formula  space group  theory  phonon energy below which half of the resistivity at 77 K lies [meV]
SnTaS2  P63/mmc  PBEsol + SOC  9.4